| formula | space group | case | theory | remark | result | observed |
|---|---|---|---|---|---|---|
| orthorhombic sodium cuprate(III) | Cmcm, #63 | temperature: 300 | Boltzmann equation in PET-MAD, on a structure that the potential relaxed and DFT didn't | - | mean lattice thermal conductivity at 300 K by the Boltzmann equation in a learned potential 8.82 W/(m K); lattice thermal conductivity in its best direction at 300 K by the Boltzmann equation in a learned potential 18.33 W/(m K); lattice thermal conductivity in its worst direction at 300 K by the Boltzmann equation in a learned potential 3.87 W/(m K); ratio of the best direction's lattice thermal conductivity to the worst's at 300 K by the Boltzmann equation in a learned potential 4.74; mean lattice thermal conductivity with one isotope of each element at 300 K by the Boltzmann equation in a learned potential 8.90 W/(m K); mean width of the phonons, as a share of their frequency, at 300 K by the Boltzmann equation in a learned potential 2.40 % | - |
| MoF3 | Cmcm | temperature: 300 | Boltzmann equation in PET-OMat, on a structure that the potential relaxed and DFT didn't | - | mean lattice thermal conductivity at 300 K by the Boltzmann equation in a learned potential 3.53 W/(m K); lattice thermal conductivity in its best direction at 300 K by the Boltzmann equation in a learned potential 4.60 W/(m K); lattice thermal conductivity in its worst direction at 300 K by the Boltzmann equation in a learned potential 2.73 W/(m K); ratio of the best direction's lattice thermal conductivity to the worst's at 300 K by the Boltzmann equation in a learned potential 1.68; mean lattice thermal conductivity with one isotope of each element at 300 K by the Boltzmann equation in a learned potential 3.55 W/(m K); mean width of the phonons, as a share of their frequency, at 300 K by the Boltzmann equation in a learned potential 3.55 % | - |
| orthorhombic AlTiSiO$_{5}$ | Pnma, #62 | temperature: 300 | Boltzmann equation in PET-OMat, on a structure that the potential relaxed and DFT didn't | without scattering by spins | mean lattice thermal conductivity at 300 K by the Boltzmann equation in a learned potential 7.03 W/(m K); lattice thermal conductivity in its best direction at 300 K by the Boltzmann equation in a learned potential 8.72 W/(m K); lattice thermal conductivity in its worst direction at 300 K by the Boltzmann equation in a learned potential 5.65 W/(m K); ratio of the best direction's lattice thermal conductivity to the worst's at 300 K by the Boltzmann equation in a learned potential 1.54; mean lattice thermal conductivity with one isotope of each element at 300 K by the Boltzmann equation in a learned potential 7.06 W/(m K); lattice thermal conductivity along a at 300 K by the Boltzmann equation in a learned potential 5.65 W/(m K) | - |
| orthorhombic Rb$_{2}$Mn$_{3}$Te$_{4}$ | Ibam, #72 | temperature: 300 | Boltzmann equation in PET-OMat, on a structure that the potential relaxed and DFT didn't | without scattering by spins | mean lattice thermal conductivity at 300 K by the Boltzmann equation in a learned potential 0.50 W/(m K); lattice thermal conductivity in its best direction at 300 K by the Boltzmann equation in a learned potential 0.64 W/(m K); lattice thermal conductivity in its worst direction at 300 K by the Boltzmann equation in a learned potential 0.27 W/(m K); ratio of the best direction's lattice thermal conductivity to the worst's at 300 K by the Boltzmann equation in a learned potential 2.37; mean lattice thermal conductivity with one isotope of each element at 300 K by the Boltzmann equation in a learned potential 0.50 W/(m K); lattice thermal conductivity along a at 300 K by the Boltzmann equation in a learned potential 0.64 W/(m K) | - |
| Cu3Mg2TaO6 | C2/m | temperature: 300 | Boltzmann equation in PET-MAD, on a structure that the potential relaxed and DFT didn't | - | mean lattice thermal conductivity at 300 K by the Boltzmann equation in a learned potential 5.35 W/(m K); lattice thermal conductivity in its best direction at 300 K by the Boltzmann equation in a learned potential 8.55 W/(m K); lattice thermal conductivity in its worst direction at 300 K by the Boltzmann equation in a learned potential 3.08 W/(m K); ratio of the best direction's lattice thermal conductivity to the worst's at 300 K by the Boltzmann equation in a learned potential 2.78; mean lattice thermal conductivity with one isotope of each element at 300 K by the Boltzmann equation in a learned potential 5.43 W/(m K); mean width of the phonons, as a share of their frequency, at 300 K by the Boltzmann equation in a learned potential 2.65 % | - |
| orthorhombic Mg$_{2}$GeSiN$_{4}$ | Pmn2$_{1}$, #31 | temperature: 300 | Boltzmann equation in PET-MAD, on a structure that the potential relaxed and DFT didn't | - | mean lattice thermal conductivity at 300 K by the Boltzmann equation in a learned potential 61.70 W/(m K); lattice thermal conductivity in its best direction at 300 K by the Boltzmann equation in a learned potential 71.33 W/(m K); lattice thermal conductivity in its worst direction at 300 K by the Boltzmann equation in a learned potential 46.99 W/(m K); ratio of the best direction's lattice thermal conductivity to the worst's at 300 K by the Boltzmann equation in a learned potential 1.52; mean lattice thermal conductivity with one isotope of each element at 300 K by the Boltzmann equation in a learned potential 66.78 W/(m K); mean width of the phonons, as a share of their frequency, at 300 K by the Boltzmann equation in a learned potential 0.41 % | - |
| tetragonal MgAl$_{2}$SiAs$_{4}$ | P$\bar{4}$2m, #111 | temperature: 300 | Boltzmann equation in PET-MAD, on a structure that the potential relaxed and DFT didn't | - | mean lattice thermal conductivity at 300 K by the Boltzmann equation in a learned potential 39.07 W/(m K); lattice thermal conductivity in its best direction at 300 K by the Boltzmann equation in a learned potential 41.14 W/(m K); lattice thermal conductivity in its worst direction at 300 K by the Boltzmann equation in a learned potential 38.03 W/(m K); ratio of the best direction's lattice thermal conductivity to the worst's at 300 K by the Boltzmann equation in a learned potential 1.08; mean lattice thermal conductivity with one isotope of each element at 300 K by the Boltzmann equation in a learned potential 39.48 W/(m K); mean width of the phonons, as a share of their frequency, at 300 K by the Boltzmann equation in a learned potential 0.38 % | - |
| monoclinic Ba$_{3}$LaAlSiO$_{8}$ | Pc, #7 | temperature: 300 | Boltzmann equation in PET-MAD, on a structure that the potential relaxed and DFT didn't | - | mean lattice thermal conductivity at 300 K by the Boltzmann equation in a learned potential 1.14 W/(m K); lattice thermal conductivity in its best direction at 300 K by the Boltzmann equation in a learned potential 1.31 W/(m K); lattice thermal conductivity in its worst direction at 300 K by the Boltzmann equation in a learned potential 0.88 W/(m K); ratio of the best direction's lattice thermal conductivity to the worst's at 300 K by the Boltzmann equation in a learned potential 1.48; mean lattice thermal conductivity with one isotope of each element at 300 K by the Boltzmann equation in a learned potential 1.15 W/(m K); mean width of the phonons, as a share of their frequency, at 300 K by the Boltzmann equation in a learned potential 4.12 % | - |
| trigonal ordered Mg$_{0.5}$Zn$_{0.5}$O | P3m1, #156 | temperature: 300, grain: 20 | Boltzmann equation in PET-MAD, on a structure that the potential relaxed and DFT didn't | - | mean lattice thermal conductivity at 300 K by the Boltzmann equation in a learned potential 45.10 W/(m K); lattice thermal conductivity in its best direction at 300 K by the Boltzmann equation in a learned potential 48.87 W/(m K); lattice thermal conductivity in its worst direction at 300 K by the Boltzmann equation in a learned potential 37.55 W/(m K); ratio of the best direction's lattice thermal conductivity to the worst's at 300 K by the Boltzmann equation in a learned potential 1.30; mean lattice thermal conductivity with one isotope of each element at 300 K by the Boltzmann equation in a learned potential 49.43 W/(m K); mean width of the phonons, as a share of their frequency, at 300 K by the Boltzmann equation in a learned potential 0.83 % | - |
| NaTlGa2Te3 | Cmcm | temperature: 300 | Boltzmann equation in PET-MAD, on a structure that the potential relaxed and DFT didn't | - | mean lattice thermal conductivity at 300 K by the Boltzmann equation in a learned potential 0.52 W/(m K); lattice thermal conductivity in its best direction at 300 K by the Boltzmann equation in a learned potential 0.55 W/(m K); lattice thermal conductivity in its worst direction at 300 K by the Boltzmann equation in a learned potential 0.47 W/(m K); ratio of the best direction's lattice thermal conductivity to the worst's at 300 K by the Boltzmann equation in a learned potential 1.15; mean lattice thermal conductivity with one isotope of each element at 300 K by the Boltzmann equation in a learned potential 0.52 W/(m K); mean width of the phonons, as a share of their frequency, at 300 K by the Boltzmann equation in a learned potential 3.98 % | - |
| rhombohedral copper(I) aluminate | R$\bar{3}$m, #166 | temperature: 300, grain: 20 | Boltzmann equation in PET-MAD, on a structure that the potential relaxed and DFT didn't | - | mean lattice thermal conductivity at 300 K by the Boltzmann equation in a learned potential 59.36 W/(m K); lattice thermal conductivity in its best direction at 300 K by the Boltzmann equation in a learned potential 79.02 W/(m K); lattice thermal conductivity in its worst direction at 300 K by the Boltzmann equation in a learned potential 49.54 W/(m K); ratio of the best direction's lattice thermal conductivity to the worst's at 300 K by the Boltzmann equation in a learned potential 1.60; mean lattice thermal conductivity with one isotope of each element at 300 K by the Boltzmann equation in a learned potential 60.46 W/(m K); mean width of the phonons, as a share of their frequency, at 300 K by the Boltzmann equation in a learned potential 1.46 % | thermal conductivity 3.5 W/(m K) (delafossite, 298 K, bulk material) |
| orthorhombic K$_{3}$NaGa$_{4}$O$_{8}$ | Pca2$_{1}$, #29 | temperature: 300 | Boltzmann equation in PET-MAD, on a structure that the potential relaxed and DFT didn't | - | mean lattice thermal conductivity at 300 K by the Boltzmann equation in a learned potential 1.18 W/(m K); lattice thermal conductivity in its best direction at 300 K by the Boltzmann equation in a learned potential 1.39 W/(m K); lattice thermal conductivity in its worst direction at 300 K by the Boltzmann equation in a learned potential 1.02 W/(m K); ratio of the best direction's lattice thermal conductivity to the worst's at 300 K by the Boltzmann equation in a learned potential 1.36; mean lattice thermal conductivity with one isotope of each element at 300 K by the Boltzmann equation in a learned potential 1.18 W/(m K); mean width of the phonons, as a share of their frequency, at 300 K by the Boltzmann equation in a learned potential 5.56 % | - |
| trigonal Mg$_{3}$In$_{2}$As$_{4}$ | P$\bar{3}$m1, #164 | temperature: 300 | Boltzmann equation in PET-MAD, on a structure that the potential relaxed and DFT didn't | - | mean lattice thermal conductivity at 300 K by the Boltzmann equation in a learned potential 1.33 W/(m K); lattice thermal conductivity in its best direction at 300 K by the Boltzmann equation in a learned potential 1.71 W/(m K); lattice thermal conductivity in its worst direction at 300 K by the Boltzmann equation in a learned potential 0.57 W/(m K); ratio of the best direction's lattice thermal conductivity to the worst's at 300 K by the Boltzmann equation in a learned potential 3.01; mean lattice thermal conductivity with one isotope of each element at 300 K by the Boltzmann equation in a learned potential 1.35 W/(m K); mean width of the phonons, as a share of their frequency, at 300 K by the Boltzmann equation in a learned potential 6.70 % | - |
| tetragonal BeGa$_{2}$GeN$_{4}$ | I$\bar{4}$, #82 | temperature: 300 | Boltzmann equation in PET-MAD, on a structure that the potential relaxed and DFT didn't | - | mean lattice thermal conductivity at 300 K by the Boltzmann equation in a learned potential 72.13 W/(m K); lattice thermal conductivity in its best direction at 300 K by the Boltzmann equation in a learned potential 74.48 W/(m K); lattice thermal conductivity in its worst direction at 300 K by the Boltzmann equation in a learned potential 67.45 W/(m K); ratio of the best direction's lattice thermal conductivity to the worst's at 300 K by the Boltzmann equation in a learned potential 1.10; mean lattice thermal conductivity with one isotope of each element at 300 K by the Boltzmann equation in a learned potential 82.28 W/(m K); mean width of the phonons, as a share of their frequency, at 300 K by the Boltzmann equation in a learned potential 0.27 % | - |
| orthorhombic PtGe$_{2}$O$_{5}$ | Pnma, #62 | temperature: 300 | Boltzmann equation in PET-MAD, on a structure that the potential relaxed and DFT didn't | - | mean lattice thermal conductivity at 300 K by the Boltzmann equation in a learned potential 5.28 W/(m K); lattice thermal conductivity in its best direction at 300 K by the Boltzmann equation in a learned potential 10.88 W/(m K); lattice thermal conductivity in its worst direction at 300 K by the Boltzmann equation in a learned potential 1.59 W/(m K); ratio of the best direction's lattice thermal conductivity to the worst's at 300 K by the Boltzmann equation in a learned potential 6.83; mean lattice thermal conductivity with one isotope of each element at 300 K by the Boltzmann equation in a learned potential 5.44 W/(m K); mean width of the phonons, as a share of their frequency, at 300 K by the Boltzmann equation in a learned potential 1.95 % | - |
| rhombohedral NaInSe$_{2}$ | R$\bar{3}$m, #166 | temperature: 300 | Boltzmann equation in PET-MAD, on a structure that the potential relaxed and DFT didn't | - | mean lattice thermal conductivity at 300 K by the Boltzmann equation in a learned potential 1.98 W/(m K); lattice thermal conductivity in its best direction at 300 K by the Boltzmann equation in a learned potential 2.39 W/(m K); lattice thermal conductivity in its worst direction at 300 K by the Boltzmann equation in a learned potential 1.16 W/(m K); ratio of the best direction's lattice thermal conductivity to the worst's at 300 K by the Boltzmann equation in a learned potential 2.06; mean lattice thermal conductivity with one isotope of each element at 300 K by the Boltzmann equation in a learned potential 1.99 W/(m K); mean width of the phonons, as a share of their frequency, at 300 K by the Boltzmann equation in a learned potential 3.51 % | - |
| orthorhombic Mg$_{2}$NbO$_{2}$F$_{3}$ | Pmn2$_{1}$, #31 | temperature: 300 | Boltzmann equation in PET-MAD, on a structure that the potential relaxed and DFT didn't | - | mean lattice thermal conductivity at 300 K by the Boltzmann equation in a learned potential 13.46 W/(m K); lattice thermal conductivity in its best direction at 300 K by the Boltzmann equation in a learned potential 23.01 W/(m K); lattice thermal conductivity in its worst direction at 300 K by the Boltzmann equation in a learned potential 3.87 W/(m K); ratio of the best direction's lattice thermal conductivity to the worst's at 300 K by the Boltzmann equation in a learned potential 5.94; mean lattice thermal conductivity with one isotope of each element at 300 K by the Boltzmann equation in a learned potential 13.60 W/(m K); mean width of the phonons, as a share of their frequency, at 300 K by the Boltzmann equation in a learned potential 1.01 % | - |
| rhombohedral magnesium metastannate | R$\bar{3}$, #148 | temperature: 300 | Boltzmann equation in PET-MAD, on a structure that the potential relaxed and DFT didn't | - | mean lattice thermal conductivity at 300 K by the Boltzmann equation in a learned potential 13.94 W/(m K); lattice thermal conductivity in its best direction at 300 K by the Boltzmann equation in a learned potential 14.16 W/(m K); lattice thermal conductivity in its worst direction at 300 K by the Boltzmann equation in a learned potential 13.50 W/(m K); ratio of the best direction's lattice thermal conductivity to the worst's at 300 K by the Boltzmann equation in a learned potential 1.05; mean lattice thermal conductivity with one isotope of each element at 300 K by the Boltzmann equation in a learned potential 14.28 W/(m K); mean width of the phonons, as a share of their frequency, at 300 K by the Boltzmann equation in a learned potential 1.24 % | MgSnO3 (phase not stated): thermal conductivity 0.0761 W/(cm K) (317.3 K, bulk density 5.18 g/cm3, water absorption 0.26%) |
| CaCdSnP2 | R-3m | temperature: 300 | Boltzmann equation in PET-MAD, on a structure that the potential relaxed and DFT didn't | - | mean lattice thermal conductivity at 300 K by the Boltzmann equation in a learned potential 2.79 W/(m K); mean lattice thermal conductivity with one isotope of each element at 300 K by the Boltzmann equation in a learned potential 2.89 W/(m K); mean width of the phonons, as a share of their frequency, at 300 K by the Boltzmann equation in a learned potential 1.92 %; share of the lattice thermal conductivity that is tunnelling between modes at 300 K by the Boltzmann equation in a learned potential 5.36 %; share of the heat-carrying phonons' scattering that is by four-phonon collisions at 300 K by the Boltzmann equation in a learned potential 11.4 %; free path beyond which half of the heat is carried at 300 K by the Boltzmann equation in a learned potential 17.4 nm | - |
| rhombohedral Bi$_{4}$CuRh$_{4}$SnIr$_{3}$Te$_{3}$Se$_{8}$ | R3, #146 | temperature: 300 | Boltzmann equation in PET-MAD, on a structure that the potential relaxed and DFT didn't | - | mean lattice thermal conductivity at 300 K by the Boltzmann equation in a learned potential 2.32 W/(m K); lattice thermal conductivity in its best direction at 300 K by the Boltzmann equation in a learned potential 2.72 W/(m K); lattice thermal conductivity in its worst direction at 300 K by the Boltzmann equation in a learned potential 2.12 W/(m K); ratio of the best direction's lattice thermal conductivity to the worst's at 300 K by the Boltzmann equation in a learned potential 1.28; mean lattice thermal conductivity with one isotope of each element at 300 K by the Boltzmann equation in a learned potential 2.33 W/(m K); mean width of the phonons, as a share of their frequency, at 300 K by the Boltzmann equation in a learned potential 1.60 % | - |
| CaBe2As2 | P-3m1 | temperature: 300, grain: 50 | Boltzmann equation in PET-MAD, on a structure that the potential relaxed and DFT didn't | - | mean lattice thermal conductivity at 300 K by the Boltzmann equation in a learned potential 24.17 W/(m K); lattice thermal conductivity in its best direction at 300 K by the Boltzmann equation in a learned potential 28.71 W/(m K); lattice thermal conductivity in its worst direction at 300 K by the Boltzmann equation in a learned potential 15.10 W/(m K); ratio of the best direction's lattice thermal conductivity to the worst's at 300 K by the Boltzmann equation in a learned potential 1.90; mean lattice thermal conductivity with one isotope of each element at 300 K by the Boltzmann equation in a learned potential 24.49 W/(m K); mean width of the phonons, as a share of their frequency, at 300 K by the Boltzmann equation in a learned potential 0.65 % | - |
| orthorhombic HgHfTeO$_{6}$ | Pna2$_{1}$, #33 | temperature: 300 | Boltzmann equation in PET-MAD, on a structure that the potential relaxed and DFT didn't | - | mean lattice thermal conductivity at 300 K by the Boltzmann equation in a learned potential 2.11 W/(m K); mean lattice thermal conductivity with one isotope of each element at 300 K by the Boltzmann equation in a learned potential 2.12 W/(m K); mean width of the phonons, as a share of their frequency, at 300 K by the Boltzmann equation in a learned potential 2.48 %; share of the lattice thermal conductivity that is tunnelling between modes at 300 K by the Boltzmann equation in a learned potential 17.84 %; share of the heat-carrying phonons' scattering that is by four-phonon collisions at 300 K by the Boltzmann equation in a learned potential 7.7 %; free path beyond which half of the heat is carried at 300 K by the Boltzmann equation in a learned potential 6.1 nm | - |
| monoclinic Tb$_{4}$Ga$_{2}$O$_{9}$ | P2$_{1}$/c, #14 | temperature: 300 | Boltzmann equation in PET-OMat, on a structure that the potential relaxed and DFT didn't | - | mean lattice thermal conductivity at 300 K by the Boltzmann equation in a learned potential 1.47 W/(m K); lattice thermal conductivity in its best direction at 300 K by the Boltzmann equation in a learned potential 1.62 W/(m K); lattice thermal conductivity in its worst direction at 300 K by the Boltzmann equation in a learned potential 1.35 W/(m K); ratio of the best direction's lattice thermal conductivity to the worst's at 300 K by the Boltzmann equation in a learned potential 1.20; mean lattice thermal conductivity with one isotope of each element at 300 K by the Boltzmann equation in a learned potential 1.47 W/(m K); mean width of the phonons, as a share of their frequency, at 300 K by the Boltzmann equation in a learned potential 4.20 % | - |
| LaScP2O2N4 | C2/c | temperature: 300 | Boltzmann equation in PET-MAD, on a structure that the potential relaxed and DFT didn't | - | mean lattice thermal conductivity at 300 K by the Boltzmann equation in a learned potential 7.77 W/(m K); lattice thermal conductivity in its best direction at 300 K by the Boltzmann equation in a learned potential 11.05 W/(m K); lattice thermal conductivity in its worst direction at 300 K by the Boltzmann equation in a learned potential 5.10 W/(m K); ratio of the best direction's lattice thermal conductivity to the worst's at 300 K by the Boltzmann equation in a learned potential 2.17; mean lattice thermal conductivity with one isotope of each element at 300 K by the Boltzmann equation in a learned potential 7.78 W/(m K); mean width of the phonons, as a share of their frequency, at 300 K by the Boltzmann equation in a learned potential 1.15 % | - |